Within DFT (r2SCAN), PtZnSn [Pnma] is found to have a width of hyperbolic range of 0.00 eV and a mean interband ε2 from 800 to 2500 nm of 46.

CaRh<sub>6</sub>Sn<sub>3</sub>Si [P-6m2] was studied in DFT (r2SCAN), where its bulk modulus equals 162 GPa.

La<sub>2</sub>RuAl<sub>3</sub> [P6<sub>3</sub>/mmc] was studied in DFT (r2SCAN), where its absorption of a small sphere in water (400 to 700 nm) equals 12 μm²/μm³ and its absorption of a small sphere in water (700 to 1350 nm) equals 3.8 μm²/μm³.

La2In3 [Fdd2] was studied in DFT (r2SCAN), where its colour CIELAB (L*) equals 77, its colour CIELAB (a*) equals 1, its colour CIELAB (b*) equals 0.00 and its colour CIELAB (C*) equals 2.

Within DFT (r2SCAN), ZrNiRu<sub>2</sub>B [P4/mmm] is found to have a mean Bader basin volume (Zr) of 12.7 Å³, a mean Bader basin volume (Ni) of 12.3 Å³, a mean Bader basin volume (Ru) of 17.0 Å³ and a mean Bader basin volume (B) of 6.8 Å³.

Within DFT (r2SCAN), Sc<sub>2</sub>In<sub>2</sub>S [R-3m] is found to have a field gradient Vzz (Sc) of -0.21 ×10²¹ V/m², a field gradient's asymmetry (Sc) of 0.00, a quadrupole coupling size (Sc) of 1.14 MHz, a highest NQR line (Sc) of 0.244 MHz, a field gradient Vzz (In) of -23.8 ×10²¹ V/m² and a field gradient's asymmetry (In) of 0.00.

LaZn<sub>7</sub>Al<sub>5</sub> [Imm2] was studied in DFT (r2SCAN), where its electrons per atom (filled shells, La 5d) equals 2.9, its band centre from the Fermi level (filled shells, La 5d) equals -2.62 eV, its electrons per atom (filled shells, La 4f) equals 0.2, its band centre from the Fermi level (filled shells, La 4f) equals -1.23 eV, its electrons per atom (filled shells, Zn 3d) equals 9.9 and its band centre from the Fermi level (filled shells, Zn 3d) equals -7.93 eV.

Within DFT (r2SCAN), Ti<sub>3</sub>MnPd<sub>2</sub>Al<sub>3</sub> [P-62m] is found to have a reflectance (450 nm) of 51 %, a reflectance (550 nm) of 55 %, a reflectance (633 nm) of 56 % and a reflectance (650 nm) of 56 %.

Within r²SCAN+U, Zn<sub>3</sub>V<sub>2</sub>Si<sub>4</sub>O<sub>14</sub> [C2/c] is found to have a magnetisation of 0.18 T.

Within DFT (r2SCAN), CaPd<sub>6</sub>Al<sub>4</sub> [P-6m2] is found to have a colour CIELAB (L*) of 78, a colour CIELAB (a*) of 2, a colour CIELAB (b*) of 4 and a colour CIELAB (C*) of 5.

Within r²SCAN+rVV10, Na<sub>2</sub>CdGeS<sub>4</sub> [I-4] is found to have a formation energy of -0.93 eV per atom.

Pd<sub>9</sub>GaSb<sub>2</sub> [P4/mmm] was studied in DFT (r2SCAN), where its interband ε2 (3 eV) equals 12 and its interband ε2 (5 eV) equals 6.8.